C at a vacancy trap on the Ti sublattice of Ti5Si3 (P63/mcm, hexagonal) (lowest-energy Ti site, C coordinated by 5 Ti) was studied in RPBE on rescaled r²SCAN geometries (remark: not checked against measurements; includes the vacancy's move to another kind of site; a site further from the vacancy may bind it more), where its binding energy of interstitial carbon to the vacancy excluding ZPE (positive for attraction) equals -1.39 eV and its vacancy trap binding energy for the carbon interstitial (attraction positive, r2SCAN ZPVE included) equals -1.38 eV.
Within PBEsol on rescaled r²SCAN geometries, C at a vacancy trap on the Al sublattice of PtAl2 (Fm-3m, cubic) (C adjacent to 4 Al and 1 Pt, with off-site displacement of host Pt) (remark: not checked against measurements; the lowest interstitial has a host atom off its site, which may take a high barrier to reach; in the undisturbed crystal it would dissolve less, bind to vacancies more strongly and perhaps move faster) is found to have a binding energy of interstitial carbon to the vacancy excluding ZPE (positive for attraction) of 0.54 eV and a vacancy trap binding energy for the carbon interstitial (attraction positive, r2SCAN ZPVE included) of 0.52 eV.